First-principles data

Crystal; Space group; Case; Theory; Remark; Result; observed
Y2Pd7Al12; P-6; -; r2SCAN; -; formation enthalpy -0.8 eV/atom; -
Hf3CaO; Cmcm; -; r2SCAN; -; bulk modulus K 88 GPa; -
V3Ca2O8; C2/m; -; r2SCAN+U; -; "mean free path at which the normalized cumulative κph reaches 0.5 at 300 K in r²SCAN+U BTE calculations 31.5 nm; Γ_4ph/Γ_total of heat-carrying phonons at 300 K (r2SCAN+U, BTE) 5.0 %"; -
AlCdSbS; Pmn2_1; -; r2SCAN+rVV10; -; "mass per unit volume 4.54 g/cc; E_hull (compound itself excluded from the hull) 37 meV per atom; cohesive energy Ec 3.29 eV/atom"; -
GaCu5Pd2; Pbam; (041) surface plane; r2SCAN; -; WF 4.8 eV; -
α-CuI2O6; -; -; r2SCAN+U+rVV10; -; "mass per unit volume 5.43 g/cc; E_hull (compound itself excluded from the hull) -57 meV per atom"; density 5.275 g/cm³ (α, monoclinic)
HgIn4As4Se; R3m; (11-23) surface; r2SCAN+rVV10; -; surface energy per unit area 0.7 J/m2; -
Al4RaO7; Pnma; -; Boltzmann equation in r2SCAN; -; "coherence fraction κC/(κP + κC) at 300 K from r2SCAN BTE calculations 26.34 %; average phonon broadening relative to mode frequency at 300 K from the BTE with the r2SCAN functional 2.31 %"; -
rock-salt SnSe; Fm-3m; -; r2SCAN+rVV10; -; "mass per unit volume 6.13 g/cc; E_hull (compound itself excluded from the hull) 40 meV per atom; cohesive energy Ec 3.52 eV/atom; density of states at the Fermi level 0.01 per eV per atom"; SnSe (Pnma): density 6.179 g/cm³ (273 K), cohesive energy 619 kJ/mol (heats of formation)
VMg2O3; P-3m1; -; r2SCAN; without LO-TO splitting; top zone-centre optical mode 654 cm^-1; -
GaNbZr; I4/mmm; -; r2SCAN; -; "mass per unit volume 7.44 g/cc; E_hull (compound itself excluded from the hull) -2 meV per atom; cohesive energy Ec 5.49 eV/atom; density of states at the Fermi level 0.86 per eV per atom"; -
BiZrH; P-6m2; -; optB86b-vdW; -; "mass per unit volume 9.71 g/cc; density of states at the Fermi level 0.023 per eV per atom"; -
Zr2HfC3; P-3m1; -; phonons alone in r2SCAN, at 300 K; -; electron mean free path λ at 300 K (r2SCAN) 21.7 nm; -
ordered Mg0.25Cd0.75S; P-43m; -; Boltzmann equation in r2SCAN+rVV10; -; "ratio of maximum to minimum directional lattice thermal conductivity at 300 K from the Boltzmann transport equation with the r2SCAN functional 1.00; lowest principal lattice thermal conductivity at 300 K from the phonon Boltzmann equation with r2SCAN force constants 7.79 W m-1 K-1; mean relative phonon linewidth at 300 K (dispersion-corrected r2SCAN) 1.3 %; mean κ_lat at T = 300 K obtained by solving the phonon Boltzmann equation with r2SCAN force constants 7.79 W m-1 K-1"; -
GaW2C; P6_3/mmc; (10-10) surface plane; r2SCAN; -; surface energy per unit area 1.6 J/m2; -
RuSc2Si2; C2/m; -; linear response in r2SCAN; -; λep 0.42; -
Ba2Cu(PO4)2; C2/m; -; r2SCAN+U; -; formation enthalpy -2.8 eV/atom; -
TiHfCN; R3m; -; r2SCAN; -; magnetization M 0.0 μ_B/atom; -
RbAlP; C2/m; -; r2SCAN, without spin-orbit coupling, over all directions; -; effective mass of electrons 0.53 m_0; -
NbTl2RbO4; Imm2; -; r2SCAN; -; "mass per unit volume 5.91 g/cc; cohesive energy Ec 4.75 eV/atom"; -
TiW3; Immm; -; the Boltzmann equation for a metal (r2SCAN, scaled by Ziman's formula, with PBEsol's spin-orbit correction); -; r2SCAN Ziman electron-phonon resistivity at 77 K, SOC-corrected where applicable 1.69 μΩ·cm; -
Hg3Pd7Mg2; I4/mmm; -; r2SCAN; -; cell volume per atom 16 Å³/atom; -
Be3ZnSe4; R3m; (11-20) surface plane; r2SCAN; -; "semilocal ionisation potential IP = E_vac − EV 5.69 eV; electron affinity Eea calculated with a semilocal XC functional 3.00 eV"; -
Cu2AlBSe4; I-4; -; r2SCANh; -; "calculated min. direct gap 2.58 eV; calculated band gap including spin-orbit coupling 2.54 eV; mass per unit volume 5.20 g/cc; E_hull (compound itself excluded from the hull) 17 meV per atom"; -